First-principles data

Q: What does HSE give for the (010) ordered MgS0.5Se0.5 surface [Pmmn] (10.6 Å film)?
A: The calculated E_gap is 3.0 eV.

Q: What does HSE give for the (001) Ni2GaP surface [P21/c] (7.8 Å film)?
A: The calculated E_gap is 0.0 eV.

Q: What does HSEsol give for Pd2Au8Al [C2/m]?
A: The calculated E_gap is 0.0 eV.

Q: What does DFT-LDA give for CaMg2Cu4 [I4/mcm]?
A: The calculated E_gap is 0.0 eV.

Task: estimate the GGA-PBEsol result for ordered Ta0.5Nb0.5P2 [P1].
Answer: calculated E_gap 0.0 eV

Q: What does PBEsol+D3(BJ) give for Rb2GeClBr3 [Immm]?
A: The calculated E_gap is 0.9 eV.

Task: estimate the HISS+SOC result for stannite Ag2CdGeSe4.
Answer: calculated E_gap 1.2 eV

Task: estimate the HSE result for the (110) OsRuP4 surface [P2/m] (12.6 Å film).
Answer: calculated E_gap 0.0 eV